Calculated properties

We ran TPSS on ordered In₀.₅Ga₀.₅P₀.₂₅As₀.₇₅ (R3m) and found that its computed ε(lowest unoccupied) − ε(highest occupied) is 0.000 eV.
When P substituting for O (5-fold site) in RbNaH2O2 (Pm) (under +1% of biaxial strain in the (001) plane (on the ordered crystal's own axes), 1 in 12) is calculated with hybrid DFT (HSE06), the computed ε(lowest unoccupied) − ε(highest occupied) is 1.698 eV, the total magnetic moment per cell is 1 μB and the maximum atom-resolved spin moment is 0.084 μB.
We ran HSE06@PBE on the point defect N_O (next to 3 Mg and 1 Zn) in ordered Mg₀.₅Zn₀.₅O (P3m1) (1 in every 18 substituted) and found that its computed ε(lowest unoccupied) − ε(highest occupied) is 1.607 eV, its total magnetic moment per cell is 1 μB and its maximum atom-resolved spin moment is 0.210 μB.
When TaNbAsP (Pc) is calculated with DFT (PBE), the computed ε(lowest unoccupied) − ε(highest occupied) is 0.000 eV.